Ba$_{2}$CuFe$_{2}$F$_{14}$ (space group C2/c) by HSE06 hybrid DFT => computed electronic band gap 0.13 eV
La$_{3}$SbO$_{7}$ (space group Cmcm) by r2SCAN meta-GGA => mean atoms-in-molecules (AIM) charge on La 2.16 e, mean atoms-in-molecules (AIM) charge on Sb 3.04 e, mean atoms-in-molecules (AIM) charge on O -1.36 e